Simulation summary

Within DFT-r2SCAN, near-interface Sb_Si in the SiO2/Si3N4 system (1.3 Å into the amorphous SiO2 from interface 2, at a site bonded to 1 N + 3 O) (remark: one site in one model; shallow levels aren't counted) is found to have an equilibrium trap charge state with EF at Ev of a-Si3N4 of 0.00 e and a stable charge q with the Fermi energy at the amorphous Si3N4 conduction-band edge of -1 e.